1. barium calcium hafnium oxide (Ba2Ca4HfO8) [#139]: DFT-r2SCAN (remark: doubtful: the cell and its end members may not have kept one structure) Ba6HfO8–Ca6HfO8 mixing energy (Fm-3m endmembers as reference) 151.4 meV per atom
2. Ba4Ca2HfO8 [I4/mmm]: MACE-MPA-0 (machine-learned potential) (remark: doubtful: the cell and its end members may not have kept one structure) Ba6HfO8–Ca6HfO8 mixing energy (Fm-3m endmembers as reference) 116.8 meV per atom